VTi₃S₃Se₅ [P3m1]
functional: HSE06+D3(BJ)
highest spin magnetic moment among all atomic sites: 1.253 μ_B

CoNi5Cu4 [P4/mmm]
functional: r²SCAN
highest spin magnetic moment among all atomic sites: 1.971 μ_B

CrTi₂Zr₂N₅ [Cm], spin spiral with a rotation angle of 120°
functional: LDA
highest spin magnetic moment among all atomic sites: 1.706 μ_B

Mg6FeS6O2 [I4/mmm]
functional: r²SCAN
highest spin magnetic moment among all atomic sites: 1.966 μ_B

CaReF6 [R-3], -0.8% uniaxial strain along [0001]
functional: PBEsol+SOC
highest spin magnetic moment among all atomic sites: 2.360 μ_B
max. abs. orbital moment on a single atom: 0.156 μ_B

C₆H₁₈Cr₂N₁₂ [R3̄]
functional: SOGGA11
highest spin magnetic moment among all atomic sites: 2.881 μ_B

TiScY₂O₆ [R3̄]
functional: LDA+U
highest spin magnetic moment among all atomic sites: 0.760 μ_B

Pd₁₂MnHf₃ [P4/mmm], +1.5% shear, axes [001] and [110]
functional: r²SCAN
remark: doubtful: the result may have an error that comes from the set-up or the analysis
highest spin magnetic moment among all atomic sites: 4.361 μ_B

BaGdO6I [P312]
functional: SCAN+rVV10
highest spin magnetic moment among all atomic sites: 6.828 μ_B

Cs2Eu2PAs [P4mm]
functional: HSE06
highest spin magnetic moment among all atomic sites: 6.721 μ_B

VS [Cmcm], on the lattice of VSe
functional: LDA
highest spin magnetic moment among all atomic sites: 2.618 μ_B

FeNiF6 [R-3], on the lattice of FePdF6
functional: PBEsol
highest spin magnetic moment among all atomic sites: 3.721 μ_B

TiPrGe [P4/nmm]
functional: PBEsol
highest spin magnetic moment among all atomic sites: 2.034 μ_B

Cs2KCrF6 [Fm-3m]
functional: DD-r2SCANH
highest spin magnetic moment among all atomic sites: 2.898 μ_B

Pt₃Cr₂ [I4/mmm]
functional: PBEsol
remark: doubtful
highest spin magnetic moment among all atomic sites: 0.361 μ_B

CaCr2S4 [P2/m], spins parallel
functional: rev-vdW-DF2+U+SOC
highest spin magnetic moment among all atomic sites: 3.222 μ_B
max. abs. orbital moment on a single atom: 0.023 μ_B